first intermediate in the aqueous cleavage of the Si-O bond of Si(OSiH3)2(CH3)-OSiH3 (a cluster model of a low-k organosilicate) by water (helped by F⁻), 3 further explicit waters, etchant at 1 mol/L, associative path; at this point: adduct / B3LYP-D4/C-PCM / r(Si–O_leaving): 1.668 angstrom
diamond cubic Si (Fd-3m), S on Si's site next to interstitial O, net spin 0 μB at charge +2 and 1 μB at charge +1 / DD-r2SCAN + one-dimensional multiphonon theory with HSE06 coupling (remark: such values missed their lab check badly, and real capture can be far faster) / direct non-radiative multiphonon capture cross-section for holes at 300 K, defect initially in charge state +1: 1.2e-16 cm²
the reaction CH2CHCHC* → CHCHCHC* + H* on Rh(100) / RPBE//rev-vdW-DF2 (remark: not checked against measurements) / reaction energy at infinite separation of the adsorbed species: -0.10 eV
InP (indium monophosphide) (No. 216), P recoil, PKA bonded to 4 In, 144-atom supercell, T = 0 K, recoil about 3° off [111] and 68° from the direction to a bonded neighbor, impact parameter 2.2 Å with the In atom 4.4 Å ahead / r2SCAN molecular dynamics (remark: not checked against measurements; from the kinematics of one head-on collision with a free atom) / E_min of H ions to transfer E_d (any surviving defect): 71.2 eV / E_min of He ions to transfer E_d (any surviving defect): 21.4 eV / E_min of B ions to transfer E_d (any surviving defect): 11.3 eV / E_min of F ions to transfer E_d (any surviving defect): 9.22 eV / E_min of Ar ions to transfer E_d (any surviving defect): 8.83 eV / E_min of As ions to transfer E_d (any surviving defect): 10.5 eV
amorphous In-Ga-Zn oxide (In:Ga:Zn = 1:3:6), Ga atom (bonded to 4 O; 2.73 Å from the defect) at interstitial H (charge +1; as a hydroxyl; nearest metals Zn at 2.5 Å, Ga at 2.7 Å, In at 2.8 Å, Zn at 3.0 Å and Zn at 3.1 Å) / r2SCAN meta-GGA (remark: not checked against measurements; a learned potential made the glass; without the cell's charged background, about 0.2 eV higher per unit of positive charge; with the core hole its sign may differ) / Ga 1s binding energy shift in the initial-state approximation, relative to the Ga mean in the pristine film: 0.07 eV / initial-state chemical shift of the Ga 1s XPS binding energy from the same atom's defect-free value: -0.18 eV
interstitial O near the interfaces of Hf0.5Zr0.5O2 on an interfacial SiO2 layer on Si(001), 1.5 Å into the amorphous SiO2 from interface 3, the second interface of SiO2 with Hf0.5Zr0.5O2, bonded to 1 O + 1 Si at charge 0, bonded to 2 Si at charge -2 / r2SCAN meta-GGA (remark: one site in one model; one charge is only metastable; not converged with the cell's size; the same calculation in HSE06 missed its lab check) / defect level (0/-1) above E_V of silicon: -0.77 eV / defect level (0/-2) above E_V of silicon: -1.10 eV / defect level (-1/-2) above E_V of silicon: -1.44 eV
the reaction AlH2(iPr-amd)* → AlH2* + iPr-amd* on Al/Cu-terminated θ-CuAl2(101), iPr-amd: N,N'-diisopropylacetamidinate / rev-vdW-DF2 / aluminum-nitrogen distance in the activated complex (bond being broken): 2.45 angstrom / ν‡ (magnitude of the imaginary frequency, fixed slab): 123 cm^-1 / change in forward activation energy on including zero-point energy: 0.04 eV
amorphous Ga2O3, Ga atom (neighbours O at 1.81, 1.84, 1.85 and 1.87 Å; nearest metal Ga at 3.02 Å; 3.94 Å from the defect) at an O vacancy (charge +2; the missing O was bonded to 3 Ga; nearest metals Ga at 2.4 Å, Ga at 2.5 Å, Ga at 2.7 Å, Ga at 3.1 Å and Ga at 3.7 Å) / HSE06 ΔSCF on r2SCAN geometries (remark: not checked against measurements; a learned potential made the glass; includes a lasting rearrangement of the glass; without the cell's charged background, about 0.2 eV higher per unit of positive charge) / Ga 2p XPS binding energy shift vs. the mean over Ga atoms in the defect-free film: -0.36 eV
clean β-Si3N4(0001) surface, surface Si atom (bonded to 3 N, and to F of the adsorbate; 0.2 Å below the adsorbate-free surface's top heavy atom; one of 3 alike) beside reacted ClF3 (split into Cl (on N) and 3 × F (on Si)), 0.67 nm⁻² coverage / PBEsol ΔSCF on r2SCAN+rVV10 geometries (remark: its lab check passed, but had no case like this; the surface is metastable, as it has a lower form; other products may be lower) / binding energy E_b of the silicon 2p3/2 level with respect to the vacuum level of the surface without adsorbates (calibrated to one measured line): 106.68 eV / Si 2p3/2 BE shift from the substrate signal: -0.05 eV
elementary step *Al(N(CH3)2)3Cl → *Al(N(CH3)2)3 + *Cl over the Al-terminated Ni2Al3 (10-11) facet / r2SCAN+rVV10//rev-vdW-DF2 (remark: this method puts whole depositions too far uphill) / reaction energy at infinite separation of the adsorbed species: -0.28 eV
RuF5 adsorbed on the Al-terminated RuAl(100) surface pre-covered by 22.3 Ru nm⁻², slab area 1.07 × 10⁻¹⁴ cm² per cell / rev-vdW-DF2 (remark: the layer rearranges into a lower form than its reference; an adsorbed state may be short-lived; it may split as it lands; the layer has a lower arrangement that the search missed; the layer is metastable) / shortest bond between an Ru atom of the adsorbate and an Ru atom of the surface: 2.79 angstrom / minimum adsorbate–surface F–Ru distance: 2.01 angstrom / maximum Ru-F bond length within the adsorbate: 2.05 angstrom
[Cr(C2O4)2(H2O)2]⁻ in aqueous solution, octahedral, quartet, ligand bound by 4 carboxyl O; ligand, in any protonation state: oxalate / ωB97M-V/SMD//B3LYP-D4 with no outer waters (remark: a structure keeps a stray imaginary mode) / intrinsic atomic orbital (IAO) charge of the Cr atom: 1.50 e / mean intrinsic atomic orbital charge per oxalate ligand: -1.42 e / IAO charge per coordinated H2O (avg.): 0.17 e / IAO partial charge of the most positively charged hydrogen atom: 0.445 e / Cr spin population: 2.92
a-GaZnO (Ga:Zn = 1:5), Zn atom (bonded to 4 O; 3.83 Å from the defect) at interstitial H (charge +1; as a hydroxyl; nearest metals Zn at 2.5 Å, Zn at 2.5 Å, Ga at 2.7 Å, Zn at 2.9 Å and Zn at 3.3 Å) / HSE06 on r2SCAN geometries (remark: such values missed their lab check; a learned potential made the glass; the sign means little, as η is near 1) / ⁶⁷Zn C_Q: -18.5 MHz
O on N's site with added H near the interface of Si3N4 on the polar faces of GaN, 6.0 Å into the GaN from interface 2, the N face, (000-1), of GaN against Si3N4 / HSE06 hybrid DFT (remark: one site in one model; a metastable level; this method missed its lab check) / ε(+1/0) − E_VBM, GaN: 1.27 eV
zinc-blende cadmium(II) telluride, tellurium divacancy, in the q = 0 charge state / r2SCAN meta-GGA (remark: such values missed their lab check, which had only other elements) / Te 3d binding-energy shift from the defect-free crystal in the initial-state approximation (average of 2 atoms 5.1 Å from the defect center): -0.05 eV / Te 3d binding-energy shift from the defect-free crystal in the initial-state approximation (average of 2 atoms 5.4 Å from the defect center): -0.15 eV / Cd 3d XPS binding energy shift from the pristine host (initial-state approximation, one atom 5.6 Å away from the defect center): 0.37 eV / Te 3d XPS binding energy shift from the pristine host (initial-state approximation, one atom 6.4 Å away from the defect center): 0.06 eV / Te 3d binding-energy shift from the defect-free crystal in the initial-state approximation (average of 2 atoms 6.8 Å from the defect center): -0.18 eV
monoclinic ZrO2 (P21/c), Rh on Zr's site, charge +1, spin 1, about C1 symmetry, nucleus: O with 1 Rh at 2.08 Å and 3 Zr at 2.18 to 2.32 Å, 2.08 Å from the atom with the most spin / DD-PBE0 on HSE06 geometries / isotropic ¹⁷O HFCC: -2.27 MHz / uniaxial hyperfine constant b of the oxygen-17 nucleus (A∥ = a + 2b): -2.59 MHz / eQV_zz/h at the ¹⁷O nucleus: -4.48 MHz / ∫(ρ↑ − ρ↓) dV over the atom's Voronoi cell: 0.017 electrons
a shorted capacitor of wurtzite Al0.67Sc0.33N (0001) between Ti-ended TiN(111) electrodes, 8 cation planes thick, ordered alloy with zigzag chains of the rarer cation, rock-salt TiN strained to fit the film, abrupt single-domain model, with 1 N removed and 1 O added for each outermost cation at its top interface, at the top electrode / LDA on r2SCAN+rVV10 geometries (remark: the same calculation in r2SCAN+rVV10 missed its lab check; the electrode is strained by up to 5.6%; a band edge is near the Fermi level in r2SCAN+rVV10, so carriers may spill into the film; includes any change in the interface's bonding) / switching-induced shift of the electron injection barrier (P away from minus toward the electrode): 0.88 eV
H2 adsorbed on an IrSi(011) slab (axes b < a < c), Si-terminated and precovered with 7.6 Si per nm², slab area 1.57 × 10⁻¹⁴ cm² per cell / rev-vdW-DF2 / H–H bond length in the adsorbate: 0.75 angstrom
LiF(100) surface, ligand transfer F* + Hacac → acac* + HF, which hands acac to a top Li atom (originally bonded to 5 F), periodic surface cell, 1.18 nm² in area / r2SCAN+rVV10 (remark: the saddle may be that of another motion) / QTAIM charge of the reacting Li atom in the transition state: 0.92 e / QTAIM charge of the reacting F atom in the transition state: -0.80 e / QTAIM charge of the reacting H atom in the transition state: 0.75 e
bare C54-TiSi2(001), C atom (in C3H8N; bonded to 3 H and N) of reacted Ti(NEtMe)4 (split into C9H24N3Ti (on Si and Ti) and C3H8N (on Ti)), coverage 0.64 per nm² / RPBE ΔSCF on r2SCAN+rVV10 geometries (remark: not checked against measurements; the thin slab distorts; the surface is metastable, as it has a lower form; other products may be lower) / core-level C 1s binding-energy shift (relative to C bonded to 3 H and N in gaseous Ti(NEtMe)4, a mean over 4 such atoms, after adding the adsorbate-free surface's work function): -1.75 eV
amorphous HfO2/monolayer WSe2 stack, Se atom (bonded to 1 O at 1.72 Å and 3 W at 2.49 to 2.54 Å; 1.7 Å from the defect's centre; 1.4 Å into the monolayer WSe2 from the interface) at an O dangling bond (backed by one Hf) (charge +1; 0.3 Å into the amorphous HfO2 from the interface) in a stack / HSE06 on HSE06+D3(BJ) geometries (remark: one small model of the interface; includes a wider rearrangement of the stack; atoms move off their sites) / IAO-derived net atomic charge q(Se) in the ground state: 0.60 e
surface reaction Ta(CH3)3Cl2_ad → Ta(CH3)3Cl_ad + Cl_ad on Si-terminated TaSi2(10-12) in the presence of 6.5 coadsorbed I per nm², slab area 1.53 × 10⁻¹⁴ cm² per cell / harmonic transition-state theory on r2SCAN+rVV10//rev-vdW-DF2 (remark: the same calculation in rev-vdW-DF2 missed its lab check on clean surfaces' barriers; the saddle has no imaginary mode on a rigid slab; the surface itself rearranges; the layer rearranges into a higher form than its reference, and a lower one may exist; the search may have missed a lower arrangement of the layer; the saddle is mainly another motion than the bond's breaking; may be too fast, as any rise to the separated fragments isn't counted) / common logarithm of the reaction probability per surface collision from the gas phase at 300 °C, layer blocking not included: -17.7
RuO4 adsorbed on Ge(100)-(2×1), with one H on each dimer atom, coverage 0.78 per nm², reacted: split into GeRuO3H (with GeH from the surface, on Ge) and O (on Ge), 1 Ru-O bond opened / HSE06-D3//r2SCAN+rVV10 (remark: not checked against measurements; other products may be lower) / reactive chemisorption energy, gas-phase reference (negative = exothermic): -4.30 eV
amorphous In-Ga-Zn oxide (In:Ga:Zn = 1:3:2), O atom (bonded to 1 In, 1 Ga and 2 Zn; 3.88 Å from the defect) at interstitial H (charge -1; as a hydroxyl; nearest metals Zn at 2.3 Å, Zn at 2.4 Å, Ga at 2.6 Å, In at 2.6 Å and In at 3.0 Å) / r2SCAN meta-GGA (remark: such values missed their lab check; a learned potential made the glass; metals trap two of the electrons, and in HSE06 such forms are almost never as stable as charge +1) / C_Q(¹⁷O): 2.29 MHz / asymmetry parameter η of the electric field gradient tensor: 0.62
layered hexagonal AlN alloyed with Ga and Gd (12.5% and 12.5% of the cation sublattice, respectively), flat layers imposed, fully relaxed, single Al36Ga6Gd6N48 SQS / r2SCAN+rVV10 (remark: not checked against measurements) / energy difference from the wurtzite phase, E − E_wurtzite: 266.3 meV per formula unit
P-O bond-breaking step in PSG wet etching by aqueous HF (cluster model PO(OH)2-OSi(OH)3), 3 extra explicit H2O, [etchant] = 1 M, associative pathway / ωB97M-V/C-PCM//B3LYP-D4 (remark: this method missed its lab check; the change with temperature is unreliable) / decadic logarithm of the Eyring–Polanyi rate per bond in s⁻¹ at 80 °C with etchant at 1 mol dm⁻³: -5.2
amorphous oxide with a metal composition of In:Ga:Zn = 5:1:6, In atom (bonded to 5 O; 3.99 Å from the defect) at an O vacancy (charge 0; the missing O was bonded to 2 In and 2 Zn; nearest metals In at 1.7 Å, Zn at 1.7 Å, In at 2.4 Å, Zn at 2.7 Å and Zn at 3.1 Å) / r2SCAN meta-GGA (remark: not checked against measurements; a learned potential made the glass; with the core hole its sign may differ) / In 1s binding energy shift in the initial-state approximation, relative to the In mean in the pristine film: -0.07 eV / initial-state chemical shift of the In 1s XPS binding energy from the same atom's defect-free value: -0.18 eV
Ru at the CSL interface of Rh(111) with two graphene layers, 1 solute per 0.81 nm², 13:16 surface-cell coincidence, twist 13.9°, graphene strain -1.6% and -1.6% / RPBE+D4 (remark: not checked against measurements; an idealized interface, with no sites tried inside the graphene; its dispersion energy is unsure; its electronic state is unsure) / segregation energy at the preferred site with respect to the substitutional position in bulk Rh (negative = exothermic): -0.13 eV
SiH3Cl adsorbed on Co/Si-terminated CoSi(100) precovered with 4.3 PF3 per nm², 1.17 nm² cell / r2SCAN+rVV10//rev-vdW-DF2 (remark: the same calculation in rev-vdW-DF2 missed its lab check on clean surfaces; it may split as it lands; the slab's lower magnetic state isn't used) / adsorption energy E_ads (negative = bound): -1.32 eV / change in adsorption energy relative to the clean surface (positive = weaker binding): 0.46 eV
dissociation of adsorbed CH3CH2CH2 to adsorbed CH3CHCH2 and H on Sc/Si-terminated ScSi(010) (unit cell with c < a < b) / rev-vdW-DF2 (remark: not checked against measurements) / reaction energy at infinite separation of the adsorbed species: 0.46 eV
aqueous cleavage of the In-O bond of In(OH)2(H2O)-OZn(OH)(H2O)2 (a cluster model of an oxide of In, Ga, Zn or Sn, such as IGZO or ITO) by HF, 3 additional explicit water molecules, 1 M etchant, pathway in which the metal first binds the incoming group / ωB97M-V/SMD//B3LYP-D4 (remark: this method missed its lab check; the metal has fewer neighbors than in many solids, so may react far more easily than its film; the metal may hold too few waters; ωB97M-V's barriers on metals are below measured ones; forms with a further bridge, which can be much lower, were left out) / free energy of activation ΔG_act (25 °C, max. rise from reactants or any prior minimum): 34.7 kJ/mol / decadic logarithm of the Eyring–Polanyi rate per bond in s⁻¹ at 25 °C with etchant at 1 mol dm⁻³: 6.7
heterostructure of monolayer HfS2 on polar monolayer CuBiP2S6, √3×√3-on-1×1 heterostructure, rotation angle θ = 30°, misfit strain in the polar layer, which is polarized toward the HfS2 on its Cu-containing side / rev-vdW-DF2 (remark: not checked against measurements) / vertical separation between the closest atomic planes of neighboring layers: 3.030 angstrom / electrostatic potential jump across the slab, top minus bottom vacuum: 0.268 V